DFT results

According to DFT-r2SCAN, a Ga atom (bonded to 4 O; 3.61 Å from the defect) at an O vacancy holding one H (charge -1; as H on metal; the missing O was bonded to 1 In and 2 Ga; nearest metals Ga at 1.3 Å, Ga at 1.8 Å, In at 2.4 Å, Ga at 3.1 Å and Ga at 3.6 Å) in amorphous In-Ga mixed oxide with a molar In-to-Ga ratio of 1:5 (remark: such values missed their lab check; a learned potential made the glass; the structure isn't a minimum in HSE06; it may ionize in a larger cell; metals trap two of the electrons, and in HSE06 such forms are almost never as stable as charge +1) has a ⁷¹Ga C_Q of 12.0 MHz and an EFG asymmetry parameter η of 0.60. At the DFT-r2SCAN level, a Ga atom (bonded to 5 O at 1.82 to 2.06 Å) in amorphous Ga-Zn oxide (Ga:Zn = 5:1) (defect-free, quenched sample 8) (remark: such values missed their lab check; a learned potential made the glass) shows a ⁷¹Ga C_Q of 14.6 MHz and an EFG asymmetry parameter η of 0.74.